[DFT-PBEsol] OH-covered monoclinic HfO₂(1̄11) (2.3 terminal OH nm⁻², 2.3 bridging OH nm⁻²), band of the bend of OH bonded to two Hf (the 2nd highest in wavenumber of 7 such; one mode per cell) at the reacting site before the step O-H* + O-Hf(OH)3* → (O)2Hf(OH)2* + H2O (earlier: HfCl4 binds at O-H and loses Cl as HCl, then H2O replaces the grafted group's Cl with OH, releasing HCl (three times)), lateral cell size 1.3 nm² (remark: such values missed their lab check in r2SCAN+rVV10): ω_harm = 1038 cm⁻¹